{"compound": "Co7Pd", "space_group": "Fm-3m, No. 225", "method": "DFT (r2SCAN)", "net moment [μB/atom]": 1.7}
{"compound": "Zn4O3S", "space_group": "R3m, No. 160", "method": "DFT (r2SCAN)", "energy of formation [eV/atom]": -1.4}
{"compound": "Sb2TeSe2", "space_group": "R3m", "method": "r2SCAN+rVV10", "shear modulus [GPa]": 21, "Young's modulus [GPa]": 52}
{"compound": "chalcopyrite CdSnSb2", "system": "wavelength: 555, thickness: 200", "method": "DFT-PBEsol", "share of sunlight that a flat surface absorbs [%]": 55, "transmittance of daylight through a film 200 nm thick [%]": 0.00, "width of the hyperbolic range of photon energy [eV]": 0.00, "contrast of the reflectance between polarisations at 555 nm [points]": 0}
{"compound": "Li3Ba2NbN4", "space_group": "C2/c, No. 15", "method": "DFT (r2SCAN)", "net moment [μB/atom]": 0.0}
{"compound": "SrAuZn3", "space_group": "I4mm, No. 107", "method": "DFT (r2SCAN)", "energy of formation [eV/atom]": -0.4}
{"compound": "B2CS", "space_group": "I-42d", "method": "hybrid DFT (HSE06)", "calculated least direct gap [eV]": 2.22}
{"compound": "AcN", "space_group": "P63mc", "method": "r2SCAN+rVV10", "shear modulus [GPa]": 17, "Young's modulus [GPa]": 47}
{"compound": "BaZn2O3", "space_group": "Immm, No. 71", "method": "DD-r2SCANH with spin-orbit coupling", "excess of the least direct gap over the band gap by DD-r2SCANH [eV]": 0.55}
{"compound": "BaZrN2", "space_group": "P4/nmm, No. 129", "system": "wavelength: 589", "method": "HSE06 with independent particles, at long wavelengths", "long-wave refractive index by independent particles on HSE06's bands": 2.46, "long-wave birefringence by independent particles on HSE06's bands": 0.141}
{"compound": "NdCoGa5", "space_group": "P4/mmm, No. 123", "method": "DFT (r2SCAN)", "density [g/cm³]": 7.38, "energy above competing phases [meV/atom]": 36, "states at Fermi level [per eV per atom]": 0.26}
{"compound": "AgMgF3", "space_group": "R-3c, No. 167", "method": "r2SCAN+rVV10", "net moment [μB/atom]": 0.0}
{"compound": "orthorhombic ZnGeN2", "space_group": "Pna21, No. 33", "experiment": "band gap 3.3 eV (orthorhombic)", "method": "an optimally tuned hybrid with spin-orbit coupling", "calculated band gap [eV]": 3.6}
{"compound": "Tl2PbZrS4", "space_group": "C2/c, No. 15", "method": "Meep, on r2SCAN with the gap of HSE06", "efficiency of a flat lens's zone at 532 nm [%]": 83.2}
{"compound": "Cu2ZnSnTe2Se2", "space_group": "C2, No. 5", "method": "Boltzmann equation in r2SCAN+rVV10", "remark": "without scattering by electrons", "ratio of the best direction's lattice thermal conductivity to the worst's at 300 K by the Boltzmann equation in r2SCAN": 1.11, "lattice thermal conductivity in its worst direction at 300 K by the Boltzmann equation in r2SCAN [W/(m K)]": 6.50, "mean lattice thermal conductivity at 300 K by the Boltzmann equation in r2SCAN [W/(m K)]": 6.95}
{"compound": "LuTaN2", "space_group": "P63/mmc", "method": "DFT (r2SCAN)", "volume [Å³/atom]": 12}
{"compound": "BaTm2NiO5", "space_group": "Pnma, No. 62", "method": "DFT (r2SCAN)", "remark": "4f moments left out", "largest atomic moment [μB]": 1.53, "magnetisation [T]": 0.00, "lead of parallel spins over the best other order [meV per magnetic atom]": -3}
{"compound": "Ti2Nb5Mo4", "space_group": "C2/m, No. 12", "method": "DFT (r2SCAN)", "volume [Å³/atom]": 17}
{"compound": "Ag2HgSnTe2S2(110) surface", "space_group": "C2, No. 5", "method": "DFT (r2SCAN)", "surface energy [J/m2]": 0.3}
{"compound": "Cu2GaBS4", "space_group": "I-4, No. 82", "method": "r2SCAN+rVV10", "density [g/cm³]": 4.33, "energy above competing phases [meV/atom]": 9, "cohesive energy [eV/atom]": 4.32}
{"compound": "BaTe2O6", "space_group": "Cmcm, No. 63", "method": "hybrid DFT (HSE06)", "lattice thermal conductivity along a at 300 K by the Boltzmann equation in HSE06 [W/(m K)]": 2.16, "lattice thermal conductivity along b at 300 K by the Boltzmann equation in HSE06 [W/(m K)]": 0.41, "lattice thermal conductivity along c at 300 K by the Boltzmann equation in HSE06 [W/(m K)]": 1.87, "free path beyond which half of the heat is carried at 300 K by the Boltzmann equation in HSE06 [nm]": 1.6, "mean lattice thermal conductivity with one isotope of each element at 300 K by the Boltzmann equation in HSE06 [W/(m K)]": 1.49, "share of the heat-carrying phonons' scattering that is by four-phonon collisions at 300 K by the Boltzmann equation in HSE06 [%]": 18.0}
{"compound": "ZnInAsTe", "space_group": "R3m, No. 160", "method": "HSE06, with r2SCAN's spin-orbit correction", "calculated band gap in the photodiode [eV]": 0.83}
{"compound": "YMgIn(10-10) surface", "space_group": "P-62m, No. 189", "method": "DFT (r2SCAN)", "surface energy [J/m2]": 1.2}
{"compound": "stannite-type Cu2ZnSiTe4", "method": "DFT (r2SCAN)", "lattice thermal conductivity along a at 300 K by the Boltzmann equation in r2SCAN [W/(m K)]": 9.22, "lattice thermal conductivity along b at 300 K by the Boltzmann equation in r2SCAN [W/(m K)]": 9.22, "lattice thermal conductivity along c at 300 K by the Boltzmann equation in r2SCAN [W/(m K)]": 7.31, "free path beyond which half of the heat is carried at 300 K by the Boltzmann equation in r2SCAN [nm]": 142.6, "mean lattice thermal conductivity with one isotope of each element at 300 K by the Boltzmann equation in r2SCAN [W/(m K)]": 8.80, "share of the heat-carrying phonons' scattering that is by four-phonon collisions at 300 K by the Boltzmann equation in r2SCAN [%]": 15.6}
{"compound": "Tm4HgS2", "space_group": "Cmcm, No. 63", "method": "DFT (r2SCAN)", "shear modulus [GPa]": 42, "Young's modulus [GPa]": 108}
{"compound": "AgMg2GaTe4", "space_group": "I-42m, No. 121", "method": "r2SCAN+rVV10", "density [g/cm³]": 4.81, "energy above competing phases [meV/atom]": 15, "cohesive energy [eV/atom]": 3.13}
{"compound": "La6MnSn2S14", "space_group": "P3, No. 143", "method": "DFT (r2SCAN)", "density [g/cm³]": 4.65, "energy above competing phases [meV/atom]": -5, "cohesive energy [eV/atom]": 5.12}
{"compound": "ZnSc3N2", "space_group": "P63/mmc", "method": "DFT (r2SCAN)", "shear modulus [GPa]": 63, "Young's modulus [GPa]": 162}
{"compound": "Ag6VF12", "space_group": "R-3, No. 148", "method": "DFT (r2SCAN)", "density [g/cm³]": 5.41, "energy above competing phases [meV/atom]": 17, "cohesive energy [eV/atom]": 3.45, "states at Fermi level [per eV per atom]": 0.33}
{"compound": "Sc3AlB4", "space_group": "Pmmm, No. 47", "method": "DFT (r2SCAN)", "energy of formation [eV/atom]": -0.8}
{"compound": "beta-Al2TiO5", "space_group": "Cmcm", "system": "(011) surface", "method": "DFT (r2SCAN)", "surface energy [J/m2]": 1.0}
{"compound": "X2-Sc2SiO5", "experiment": "density 3.49 g/cm³", "method": "PBE0", "calculated least direct gap [eV]": 7.23, "density [g/cm³]": 3.50, "energy above competing phases [meV/atom]": 15}